| Crystal | Symmetry | System | Functional | Remark | ΔE$_{f}$ [eV] |
|---|---|---|---|---|---|
| WMoTe$_{4}$ | P$\bar{6}$m2 | neutral Te vacancy (VTe) (next to 3 W), 24-site supercell, all Δμ = 0 relative to the elemental phases | rev-vdW-DF2 | doubtful | 2.8 |